A (101) slab of strontium iron arsenide (SrFe2As2) (I4/mmm) (slab thickness = 11.3 Å) was studied in GGA-PBE (remark: doubtful), where its workfunction equals 4.3 eV. Within revPBE+D3(BJ), GaAlO3 (11-20) (R-3) (slab thickness = 7.4 Å) is found to have a conduction band minimum below the vacuum level of 4.7 eV. A neutral niobium antisite on the tantalum site (site 1 of 2) in ordered Ta0.75Nb0.25C (Pmmm) (32-atom supercell) was studied in GGA-PBEsol, where its near-Fermi-level density of states (DOS, window half-width ≈ 0.4 eV) equals 0.324 states/eV per atom. A nanosheet of ScBiSb2Te6 (Cm) (1L nanosheet) was studied in HSE, where its calculated E_gap equals 1.3 eV.